DFT results

When the initial uptake of (2,4-dimethylpentadienyl)(ethylcyclopentadienyl)ruthenium after the inhibitor butanethiol (100 Pa; a full layer wherever it stays) on clean TiN(100) versus NH2/NH-terminated amorphous Si3N4 (4.3 and 4.3 nm⁻², respectively) (precursor pressure at the surface 10 Pa) is calculated with transition-state theory on r²SCAN+rVV10 (no better than guessing on published processes) (remark: this method missed its lab check on sticking probabilities; first steps on ideal surfaces, not a film's selectivity; one patch of a glass that a learned potential made; the slab has a lower form; this approach missed its lab check on selectivity; uptake on Si3N4 may be too low; uptake on TiN(100) is rough), the log10 of the uptake rate on TiN(100) over that on Si3N4 (250 °C) is -61.2 and the log10 of the uptake rate on TiN(100) over that on Si3N4 (350 °C) is -52.4.